Simulation summary

Task: estimate the DD-PBE0 on HSE06 geometries result for a C–Sn defect pair (C(O)–Sn(Hf)) in monoclinic HfO2 (P21/c, no. 14) (charge +1, spin 1/2, on the O site with 3 Hf at a mean 2.08 Å, about C1 symmetry, nucleus: Hf with 6 O at 2.04 to 2.17 Å and 1 C at 2.33 Å, 2.33 Å from the atom with the most spin) (remark: this charge is never the stable one; the isotropic part lacks core polarization).
Answer: A_iso(¹⁷⁷Hf) 5.47 MHz and axial part (A∥ − A_iso)/2 of the ¹⁷⁷Hf hyperfine tensor 10.3 MHz

Task: estimate the HSE06 result for Ni at the Hf position (Ni(Hf)) in hafnon (HfSiO4) (charge 0, spin 1, about C1 symmetry, nucleus: Hf with 8 O at 2.08 to 2.29 Å, 3.28 Å from the atom with the most spin) (remark: hardly checked against measurements for such a metal; the isotropic part lacks core polarization).
Answer: A_iso(¹⁷⁷Hf) -1.49 MHz and axial part (A∥ − A_iso)/2 of the ¹⁷⁷Hf hyperfine tensor 0.08 MHz